| Compound | System | Method | Remark | Desorption energy of the etch product [eV] |
|---|---|---|---|---|
| sixfold-coordinated site on the α-AlF3 (01-12) surface | reaction Al(CH3COO)* + 2 F* → Al vacancy + AlF2(CH3COO)(g) at a top Al atom (originally bonded to 6 F), 1.92 nm² supercell | RPBE//r2SCAN+rVV10 | not checked against measurements | 3.58 |
| fluorine-terminated m-ZrO2(-111) with a F surface density of 18.0 nm⁻² | reaction Zr(tfac)2* + 2 F* → Zr vacancy + ZrF2(tfac)2(g) (tfac = trifluoroacetylacetonate) at a top Zr atom (originally bonded to 6 F; already out on the surface, 6.4 Å from its lattice site), 1.33 nm² cell of a rebuilt version of the surface | r2SCAN+rVV10 | not checked against measurements; crowded by its periodic images; the surface has many rebuilt forms, and lower ones may exist; the surface is metastable, as it has a lower form | 3.68 |